Simulation summary

TiMo2Si2C5 in R3m, +2% (0001) biaxial strain, out-of-plane dimension fixed; DFT (r2SCAN); average DOS within approximately ±0.2 eV of the Fermi level: 0.409 states/eV per atom; energy difference ΔE with respect to the unstrained lattice: 13.57 meV/atom; direction-averaged in-plane stress σip (positive for tension): 8.847 GPa
HfPt in P4/nmm; DFT (LDA); average DOS within approximately ±0.4 eV of the Fermi level: 0.770 states/eV per atom
CuGa3Sb2Te2 in P-4m2; hybrid DFT (HSE06); electron band mass: 0.05 m_0
LiZr3 in Cmcm; DFT (PBEsol); electron-phonon resistivity at 300 K: 86 μΩ cm
CdHg5S4Te2 in P3m1; SOGGA (remark: without LO-TO splitting); highest phonon wavenumber at q = 0 (without LO–TO splitting): 274 1/cm
NbRh in P4/mmm, (100)-plane biaxial strain: +0.8%; hybrid DFT (HSE06); average DOS within approximately ±0.2 eV of the Fermi level: 0.695 states/eV per atom; Fermi velocity averaged over the Fermi surface: 7.140 10⁵ m/s; energy difference ΔE with respect to the unstrained lattice: 3.212 meV/atom; direction-averaged in-plane stress σip (positive for tension): 4.022 GPa
Mo2CSi in Pmm2; rMS-RPBEl; E_form: 0.0 eV/atom
Zr3TiN in Pm-3m; WC; average volume per atom: 18 Å3/atom
Hf3TeSe5 in P31m; GAM; electron band mass: 0.46 m_0
KLaSe2 in R-3m, on the lattice of RbLaSe2; WC; mh* (harmonic average over directions): 0.631 m_0
BaCaOTe in P63mc; DFT (LDA); minimum optical phonon frequency ω_min at the Γ point (imaginary modes negative): 46.72 1/cm
FeCo3Pd2 in P2/m, same cell size and shape as FeCo3Ni2; optB86b-vdW; net spin moment: 1.3 Bohr magnetons per atom